According to DFT (PBEsol), Al at the Σ3 (112)[1-10] symmetric tilt grain boundary in fcc Rh (one solute atom per 0.71 nm²) (remark: the same calculation in r2SCAN missed its lab check) has a solute segregation energy to the lowest-energy site from a substitutional site in bulk Rh (negative if bound) of -0.12 eV. At the DFT (r2SCAN) level, Co at the coincidence interface of Rh(111) with N-terminated TiN(111) (substituting on the most compressed Rh site, one solute atom per 1.00 nm², matched at 16:13 surface cells, rotated by 13.9°, TiN strained by -0.4% and -0.4%) (remark: not checked against measurements; an idealized interface, with no sites tried inside the TiN) shows a solute segregation energy, referenced to a substitutional site in bulk Rh (negative values favour segregation) of -0.42 eV. According to DFT (r2SCAN), Mo at the Rh(111)/α-quartz SiO2(0001) coincidence interface with O-terminated SiO2 (solute substitution for Rh at a distance of 0.4 Å from the interface plane, one solute per 0.81 nm², 13:4 surface-cell coincidence, 13.9° rotation, strain on SiO2 -1.5% and -1.5%) (remark: not checked against measurements; an idealized interface, with no sites tried inside the SiO2) has a solute segregation energy, referenced to a substitutional site in bulk Rh (negative values favour segregation) of -0.25 eV. At the DFT (r2SCAN) level, P at the Rh(111)/α-Al2O3(0001) coincidence interface with Al-terminated α-Al2O3 (most stable interstitial site, solute density one per 0.75 nm², cells matched 3:1 at the surfaces, in-plane twist 30°, Al2O3 strains -2.2% and -2.2%) (remark: not checked against measurements; an idealized interface, with no sites tried inside the Al2O3; the cell's two interfaces act on each other across the thin layer; the host has moments that may be an artifact) shows a solute segregation energy, referenced to a substitutional site in bulk Rh (negative values favour segregation) of 0.94 eV.